At the r2SCAN+rVV10 level, a single W adatom on hydroxylated monoclinic HfO2(-111), with 2.3 terminal OH and 2.3 bridging OH per nm² (without surface reaction) (remark: this method missed its lab check; rests on an intact structure that is metastable against reacting with the surface) shows a binding energy relative to the free atom (positive = bound) of 2.37 eV. According to TASK, O_i near the o-Hf<sub>0.5</sub>Zr<sub>0.5</sub>O<sub>2</sub>(100)/a-Al<sub>2</sub>O<sub>3</sub> interface (2.4 Å inside a-Al<sub>2</sub>O<sub>3</sub> from interface 1, Al coordination number 4 (q = 0) and 3 (q = -2)) (remark: one site in one model; not converged with the cell's size; the same calculation in HSE06 missed its lab check) has a U_eff = E(q+1) + E(q−1) − 2E(q) at q = -1 of -0.41 eV.